DFT results

Bi<sub>2</sub>InS<sub>4</sub>F (C2/m) by r2SCAN → volume per atom 23.4 Å³/atom
HfTi<sub>2</sub>In (P4/mmm) by r2SCAN → volume per atom 19.4 Å³/atom
Ba2ScPaS6 (P21/c) by r2SCAN+rVV10 → volume per atom 26.1 Å³/atom
LaY<sub>2</sub>ScP<sub>4</sub> (P2/m) by r2SCAN → volume per atom 23.2 Å³/atom
Tl<sub>3</sub>Mn<sub>2</sub>Se<sub>4</sub> (C2/c) by r2SCAN+rVV10 → volume per atom 27.9 Å³/atom
La<sub>2</sub>Au<sub>4</sub>ZnGa<sub>3</sub> (P-4m2) by r2SCAN → volume per atom 20.8 Å³/atom
Y<sub>4</sub>AuZn<sub>2</sub>Al (R-3m) by r2SCAN → volume per atom 23.0 Å³/atom
NiMn<sub>4</sub>O<sub>8</sub> (C2/m) by r2SCAN+U → volume per atom 11.2 Å³/atom
ScCo6Ga5 (Cmmm) by r2SCAN → volume per atom 12.2 Å³/atom
Hf<sub>2</sub>MnPt (P4/mmm) by r2SCAN → volume per atom 17.8 Å³/atom
AgBa2N (R3m) by r2SCAN+rVV10 → volume per atom 28.2 Å³/atom
La<sub>2</sub>In<sub>3</sub>Ga (Pmm2) by r2SCAN → volume per atom 28.3 Å³/atom
La<sub>3</sub>Rh<sub>7</sub>Au<sub>2</sub> (R-3m) by r2SCAN → volume per atom 18.7 Å³/atom
Pb<sub>3</sub>In<sub>2</sub>Cl<sub>8</sub> (C2/m) by r2SCAN+rVV10 → volume per atom 34.1 Å³/atom
PbSeCl (C2/m) by r2SCAN+rVV10 → volume per atom 29.5 Å³/atom
Rh<sub>4</sub>Si<sub>3</sub>Sb (Pm) by r2SCAN → volume per atom 15.1 Å³/atom